First-principles data

Co₃Ni₂ZnSi₉ [C2/m], close dopant pair / PBEsol (remark: doubtful) / defect–defect interaction energy (negative if attractive): 0.087 eV
AgCu₅ [P4/mmm], (110)-oriented surface, 5.6 Å thick film / LDA / DOS within ~0.2 eV of E_F: 0.382 states/eV per atom
Sc₄Pt₃Sn [Pmm2] / r2SCAN / DOS within ~0.4 eV of E_F: 0.644 states/eV per atom
YTlSeTe [R3m], neutral Se interstitial, 28-atom cell, from the pure elements / r2SCAN+SOC (remark: doubtful: it includes the strain energy of another functional's geometry) / formation energy: 0.68 eV
In₂Al₅As₇ [Cm], neutral In on the As site (InAs) (site 7 of 7), 42-atom simulation cell / B3PW91 / calculated gap between the highest occupied and lowest unoccupied levels: 0.881 eV / net spin magnetic moment per cell: 2 μ_B / maximum spin magnetic moment on a single atom: 0.325 μ_B
WTiO₄ [I4₁md] / r2SCAN / formation energy from the elements: -2.62 eV per atom
FeC₆Sn₂N₆ [P-3], free-standing 2D crystal, number of layers: 2 / HSE12s+SOC / ionization energy: 6.49 eV
ScFeGe [I4/mmm] / PBEsol / B_0: 113 GPa
CsLiPbSe₂ [C2/m], (100)-oriented surface, 7.6 Å thick film / HSE06 / electron affinity χ: 2.26 eV
MgY₆Ru₅ [C2/m], substitutional Ag on the Ru site (AgRu) (site 3 of 3), sublattice concentration 1/10 / r2SCAN / DOS within ~0.4 eV of E_F: 0.514 states/eV per atom
In₂GaAl₂As₅ [C2], (100)-oriented surface, 9.2 Å thick film / HSE06 / calculated min. direct gap: 1.503 eV
Pb3ZnSTe3 [Amm2] / WC / formation energy from the elements: -0.35 eV per atom
Hg₂Zn₂STe₃ [Cm], (010)-oriented surface, 10.8 Å thick film / r2SCAN-L (remark: doubtful: it includes the strain energy of another functional's geometry) / surface energy γ: 0.16 J/m^2
CrRh3 [I4/mmm], (100) surface, 3.7 Å film / PBEsol / surface energy γ: 2.76 J/m^2
InYGa [P-62m] / PBEsol / DOS within ~0.4 eV of E_F: 0.559 states/eV per atom
CrPd₅Au₆ [Immm], (001)-oriented surface, 6.0 Å thick film / PET-OMat-S (machine-learned potential) (remark: not the ground state) / surface energy γ: 1.16 J/m^2
KPbP [P6₃mc] / MS-PBEl / calculated widest band gap in the vicinity of the Fermi level: 0.633 eV / calculated gap between the highest occupied and lowest unoccupied levels: 0.633 eV
RbTlZn₂Sb₂ [P-3m1], (11-20)-oriented surface, 4.5 Å thick film / r2SCAN / electron affinity χ: 2.87 eV
MgCdZn2Se4 [P3m1] / LDA / calculated widest band gap in the vicinity of the Fermi level: 0.793 eV / calculated gap between the highest occupied and lowest unoccupied levels: 0.793 eV
Sn₂Ge₂S₃Se₅, substitutional Ga on the Ge site (GaGe) (next to 2 S and 4 Se) in a sheet, sublattice concentration 1/4 / HSE06 (remark: doubtful) / vacuum work function: 6.61 eV
NbNiTe₅ [Cmcm], free-standing 2D crystal, number of layers: 2 / BEEF-vdW (remark: doubtful) / vacuum work function: 4.95 eV
ZrNi₁₂ [I4/mmm], neutral Ni monovacancy (VNi) (12-fold site), Zr-rich limit, 26-atom supercell / HSE06 (remark: doubtful: it includes the strain energy of another functional's geometry) / formation energy: 1.13 eV
ReOF2 [C2/m], sheet, 2 layers / PBEsol / DOS within ~0.2 eV of E_F: 0.198 states/eV per atom
Pd2SbTe3 [P-3], neutral Te interstitial, 36-atom cell / r2SCAN / maximum host-atom displacement: 2.365 angstrom
NaLuO₂ [R-3m] / HLE16 / calculated min. direct gap: 6.021 eV
CoNi₂Cu₂ [P-3m1], (0001)-oriented surface, 10.2 Å thick film / r2SCAN / vacuum work function: 4.91 eV
CoCu₄, slab cut parallel to the (0001) plane, approximately 10 Å thick, {111} in cubic notation, with silver replacing the outermost copper / r2SCAN (remark: doubtful) / vacuum work function: 4.68 eV
In₅PAs₂Sb₂ [Imm2] / HSE06 / calculated energy band gap: 0.28 eV
ScHf₂NiCu₂Al₃ [Amm2], (010)-oriented surface, 16.7 Å thick film / HSE06 (remark: doubtful: it includes the strain energy of another functional's geometry) / surface energy γ: 2.20 J/m^2
Pd₂Sn [P-62m], (10-10)-oriented surface, 19.2 Å thick film / r2SCAN / average nearest-neighbor distance: 2.685 angstrom / film thickness t from the outermost nuclear positions: 17.31 angstrom / shortest interatomic distance: 2.617 angstrom
SrYGa4 [I-4m2] / r2SCAN+SOC (remark: doubtful: it includes the strain energy of another functional's geometry) / formation energy from the elements: -0.63 eV per atom
Pb₂SnS₂Te [P-3m1], neutral Sn on the Pb site (SnPb), 24-atom cell, chemical potentials of the pure elements / HSE06 / formation energy: 0.25 eV